FeNi3(111) on Sb2TeSe2(0001)
functional: r²SCAN+rVV10
remark: this method failed a lab check: work of separation
work of separation W_sep: 1.31 J/m2

SrS(100)/cubic CdS(110) interface
functional: r²SCAN+rVV10 with HSE06 band edges
valence band offset Ev(SrS) − Ev(CdS): 0.318 eV
conduction band offset Ec(SrS) − Ec(CdS): 1.62 eV

IrTa on amorphous ZrO2
functional: DFT-r2SCAN
remark: a learned potential made the glass
metal work function after separation from the dielectric: 4.23 eV
unrelaxed Wad: 3.56 J/m2

junction between Si0.375Ge0.5Sn0.125 and SiGe (Ge content 62.5%) (substrate: Ge(001))
functional: HSE06 + SOC
conduction band offset Ec(Si0.375Ge0.625) − Ec(Si0.375Ge0.5Sn0.125): -0.194 eV
valence band offset Ev(Si0.375Ge0.5Sn0.125) − Ev(Si0.375Ge0.625): 0.106 eV
theoretical Eg(Si0.375Ge0.5Sn0.125): 0.807 eV
theoretical Eg(Si0.375Ge0.625): 0.719 eV

Pt(100) on LaInO3(100)
functional: r²SCAN+rVV10
remark: this method failed a lab check: work of separation
work of separation W_sep: 1.96 J/m2

rhombohedral AlGeSe (space group R-3m)
functional: r²SCAN+rVV10
mass density: 4.08 g/cm³
formation energy ΔEcp relative to the most competing phases: 12 meV per atom
cohesive energy: 4.08 eV atom⁻¹

P-3m1 Ba3MgNb2O9(11-20) on F-43m InP(110)
functional: r²SCAN+rVV10 with HSE06 band edges
valence band offset Ev(Ba3MgNb2O9) − Ev(InP): -2.74 eV
conduction band offset Ec(Ba3MgNb2O9) − Ec(InP): 0.133 eV

ScAs(100) on AlP(100)
functional: r²SCAN+rVV10
remark: this method failed a lab check: work of separation
work of separation W_sep: 1.57 J/m2